formula, symmetry, method, electronic permittivity by r2SCAN
HgH2PO4, "P-1, no. 2", DFT-r2SCAN, 2.96
K2CuAs, Cmcm, DFT-r2SCAN, 5.99
marcasite-type osmium diantimonide, -, DFT-r2SCAN, 18.44
RbZn2(BO3)Br2, "R32, no. 155", DFT-r2SCAN, 2.55